## orthorhombic ordered ZnTe₀.₈S₀.₂ (No. 44)
phonons at Γ and the response to a field (r²SCAN+rVV10) results
static permittivity, as AMSET was given it: 10.3
polar phonon's effective energy: 29 meV

## BaLaCuTe3 (Pnma)
phonons at Γ and the response to a field (r²SCAN+rVV10) results
static permittivity, as AMSET was given it: 14.5
polar phonon's effective energy: 17 meV

## skutterudite Rh₂Ge₃Se₃
phonons at Γ and the response to a field (r²SCAN) results
static permittivity, as AMSET was given it: 22.0
polar phonon's effective energy: 26 meV

## rhombohedral Lu6MoO12 (R-3), temperature: 900, bands: hse06, carriers: electrons, doping: 19
phonons at Γ and the response to a field (r²SCAN) results
static permittivity, as AMSET was given it: 30.1
polar phonon's effective energy: 63 meV